Task: estimate the HSE06 result for substitutional C on the O site complexed with substitutional N on the O site in monoclinic hafnia (P2₁/c, no. 14) (minimum-energy configuration at every charge state) (remark: not checked against measurements).
Answer: ΔV_rel (q = +2, EF = EV) 2.4 Å3 and relaxation volume ΔV_rel of the +2 charge state, Fermi energy at the conduction band edge 2.6 Å3

Task: estimate the r²SCAN result for the Ta self-interstitial in tantalum disilicide (P6₂22, no. 180).
Answer: relaxation volume in a 243-site supercell 24.4 Å3, shortest defect–Si distance 2.38 angstrom and Bader charge of the Ta defect atom 0.45 e

Task: estimate the PBEsol result for Ga on Al's site next to a vacancy of Al in α-Al2O3 (R-3c) (in the lowest form on its migration path) (remark: a rival form or path lies close; not checked against measurements).
Answer: ΔV_rel (q = -3, EF = EV) 9.4 Å3 and relaxation volume ΔV_rel of the -3 charge state, Fermi energy at the conduction band edge -15.1 Å3

Task: estimate the r²SCAN result for substitutional As on the N site complexed with a N monovacancy in wurtzite aluminum nitride (ground-state configuration along the migration path) (remark: a rival form or path lies close; not checked against measurements).
Answer: ΔV_rel (q = +1, EF = EV) 16.2 Å3 and relaxation volume ΔV_rel of the +1 charge state, Fermi energy at the conduction band edge 22.9 Å3

Q: What does r²SCAN give for substitutional Si on the In site complexed with an In monovacancy in bixbyite indium(III) oxide (Ia-3, no. 206) (minimum-energy configuration at every charge state) (remark: not checked against measurements)?
A: The ΔV_rel (q = -2, EF = EV) is 0.1 Å3, the relaxation volume ΔV_rel of the -2 charge state, Fermi energy at the conduction band edge is -10.7 Å3, the minimum dE_f/dε over defect orientations for biaxial tensile strain in the (001) plane, q = -2, EF at the VBM is -95 meV/%, the maximum dE_f/dε over defect orientations for biaxial tensile strain in the (001) plane, q = -2, EF at the VBM is 61 meV/%, the lowest slope of formation energy vs. tensile strain among defect orientations, uniaxial stress along [110], charge -2, Fermi level at the valence band maximum is -128 meV/% and the max ∂E_form/∂ε for [110] uniaxial stress, tension positive, maximum taken over orientations, charge state q = -2, εF = VBM is 95 meV/%.

Task: estimate the PBEsol result for interstitial K in diamond cubic Si (Fd-3m) (in the lowest form on its migration path) (remark: the same calculation in r2SCAN missed its lab check).
Answer: ΔV_rel (q = +1, EF = EV) 25.8 Å3 and relaxation volume ΔV_rel of the +1 charge state, Fermi energy at the conduction band edge 22.8 Å3

Task: estimate the HSE06 result for substitutional Sn on the As site in ZB gallium(III) arsenide (minimum-energy configuration at every charge state).
Answer: ΔV_rel (q = -1, EF = EV) 12.9 Å3, relaxation volume ΔV_rel of the -1 charge state, Fermi energy at the conduction band edge -5.9 Å3, formation energy shift per percent of tensile biaxial (001) strain, q = -1, at EF = EV -67 meV/% and linear coefficient of E_f(ε) for uniaxial stress in the [110] direction, ε > 0 in tension, charge state -1, εF at the VBM -33 meV/%

Task: estimate the r²SCAN result for a Pt-on-Al antisite defect in AlPt (P2₁3, no. 198).
Answer: relaxation volume in a 128-site supercell 4.2 Å3 and net atomic charge of antisite Pt from Bader analysis -0.66 e

Q: What does DD-r2SCAN give for F in an interstitial position complexed with H in an interstitial position in alpha-quartz silicon dioxide (P3₂21, no. 154) (minimum-energy configuration at every charge state) (remark: not checked against measurements)?
A: The ΔV_rel (q = +1, EF = EV) is 8.6 Å3 and the relaxation volume ΔV_rel of the +1 charge state, Fermi energy at the conduction band edge is 29.3 Å3.

Task: estimate the r²SCAN result for N trapped at a vacancy of Al in purple gold (Fm-3m, no. 225) (N with 4 Al neighbors, one Au vacates its site to form the antisite Au_Al) (remark: rough, from a coarse k-mesh).
Answer: defect relaxation volume -9.0 Å3

Task: estimate the HSE06 result for a substitutional N atom complexed with H in an interstitial position in diamond-cubic germanium (Fd-3m, no. 227) (minimum-energy configuration at every charge state).
Answer: relaxation volume in charge state 0 -11.2 Å3, dE_f/dε for biaxial strain in the (001) plane, tension positive, q = 0 66 meV/%, dE_f/dε for uniaxial stress ∥ [110] (ε > 0 in tension, q = 0, min. over orientations) -32 meV/% and highest slope of formation energy vs. tensile strain among defect orientations, uniaxial stress along [110], charge 0 97 meV/%

Task: estimate the r²SCAN result for substitutional Ag on the Co site complexed with a Co monovacancy in fluorite-type cobalt disilicide (Fm-3m, no. 225) (ground-state configuration along the migration path) (remark: not checked against measurements).
Answer: defect relaxation volume 7.0 Å3